Calculated properties

HISS gives monoclinic Sc<sub>2</sub>Zr<sub>2</sub>Se<sub>3</sub>S<sub>3</sub> in Pm a mean atomic volume of 22.9 Å^3/atom.